At the SevenNet-0 (machine-learned potential) level, CrVSe2 (space group P-3m1, trigonal) (remark: not the ground state; without LO-TO splitting) shows a highest-frequency Γ mode without LO–TO splitting of 209 1/cm.